Formula; System; Functional; Remark; Result
(0001) face of wurtzite-structure ZnO after hydroxylation, carrying 5.6 OH bridges per nm²; "surface Zn atom (bonded to 5 O; 1.1 Å below the surface's top heavy atom; one of 6 alike)"; r²SCAN ΔSCF on r²SCAN+rVV10 geometries; "the slab has an unscreened polarization field; the slab's own field lowers the top's lines by roughly 0.2 eV against the substrate's"; "core-level Zn 2p3/2 binding-energy shift (relative to the substrate's own line) 0.46 eV; initial-state part of the Zn 2p3/2 shift (relative to the substrate's own line) 0.10 eV"
a-InGaZnO4 with OH coverage of 6.9 nm⁻²; "surface Zn atom (bonded to 4 O; 0.8 Å below the adsorbate-free surface's top heavy atom) beside intact adsorbed MgCp2, at a coverage of 0.86/nm²"; PBEsol ΔSCF on r²SCAN+rVV10 geometries; "its lab check passed, but had no case like this; one small patch, and a learned potential made the glass; the surface is metastable, as it has a lower form; partly dissociated, with a bond stretched by over 18%; a bond of the surface opens"; core-level Zn 2p3/2 binding-energy shift (relative to the substrate's own line) 0.34 eV